Computed values

Calculations on Bi2Sr6AsI3 (C2/m) with r²SCAN+rVV10 yield a theoretical band gap of 1.4 eV. With r2SCAN, we obtain for lanthanum chromium nitride (LaCr4N4) (I4/m) a width of hyperbolic range of 0.28 eV and a mean interband ε2 from 800 to 2500 nm of 17. With r2SCAN, we obtain for TiNbVAl intermetallic (F-43m) an absorption of a small sphere in water (400 to 700 nm) of 9.4 μm²/μm³ and an absorption of a small sphere in water (700 to 1350 nm) of 2.9 μm²/μm³. With r²SCAN+rVV10, we obtain for C5H4O2S3 (P21/c) an electron mass (at 13° from a) of 1.8 m_e and an electron mass (at 13° from the normal to the ab plane) of 4.1 m_e.